| Formula | Symmetry | System | Theory | Remark | Surface energy γ [J m-2] |
|---|---|---|---|---|---|
| (1 1 1) Ti3Ir2SnO surface | Fd-3m | - | r²SCAN | - | 1.7 |
| (1 1 1) KNa2BiTe3 surface | P213 | - | r²SCAN | may be polar | 0.3 |
| (0 1 0) Ga2Ge2S5 surface | Pna21 | - | r²SCAN | - | 0.3 |
| (2 1 1) cubic SrNbO3 surface | - | - | r²SCAN | - | 1.5 |
| (1 0 2) Ta3Ru8Al5 surface | I4/mmm | - | r²SCAN | - | 2.7 |
| (1 1 1) RhPdIn2 surface | Fm-3m | - | r2SCAN+rVV10 | - | 1.4 |
| (2 0 1) PdPbSn surface | Cmce | - | r²SCAN | - | 0.6 |
| (11-20) α-sodium disulfide surface | - | - | r2SCAN+rVV10 | may be polar | 0.5 |
| (1 0 0) Li2BaGeTe4 surface | I-42m | - | r2SCAN+rVV10 | - | 0.4 |
| C40 TiSi2 | P6222 | (22-43) surface | r²SCAN | - | 1.9 |
| (1 1 0) CsCl-type iron rhodium surface | - | - | r²SCAN | - | 2.1 |
| (2 1 1) Nb3Ru surface | Fm-3m | - | r2SCAN+rVV10 | - | 3.1 |
| (0 1 0) Cs6Pb5InBr18 surface | P1 | - | r2SCAN+rVV10 | - | 0.2 |
| (0 0 1) TaMo7Ge8Si8 surface | P4mm | - | r²SCAN | - | 1.5 |
| η-Ta2N3 | Pnma | (013) surface | r²SCAN | - | 1.6 |
| (1 1 0) Cu3SbSe3 surface | Pnma | - | r2SCAN+rVV10 | perhaps lowered by a distortion | 0.4 |